{"compound": "Rb2GeS3", "space_group": "C2/m", "system": "electron transport", "method": "HSE06+SOC", "Seebeck coefficient (1e+18 cm⁻³ doping, 900 K) [μV K⁻¹]": -661, "Seebeck coefficient (1e+19 cm⁻³ doping, 900 K) [μV K⁻¹]": -463, "Seebeck coefficient (1e+20 cm⁻³ doping, 900 K) [μV K⁻¹]": -268, "Seebeck coefficient (1e+21 cm⁻³ doping, 900 K) [μV K⁻¹]": -90}
{"compound": "natisite-type Na2TiGeO5", "system": "hole-type charge carriers", "method": "HSE06+SOC", "Seebeck coefficient (1e+18 cm⁻³ doping, 900 K) [μV K⁻¹]": 770, "Seebeck coefficient (1e+19 cm⁻³ doping, 900 K) [μV K⁻¹]": 571, "Seebeck coefficient (1e+20 cm⁻³ doping, 900 K) [μV K⁻¹]": 373, "Seebeck coefficient (1e+21 cm⁻³ doping, 900 K) [μV K⁻¹]": 174}